DFT results

r2SCAN gives tetragonal LaIr<sub>2</sub>Ge<sub>2</sub> (I4/mmm, #139) a formation energy of -0.9 eV per atom.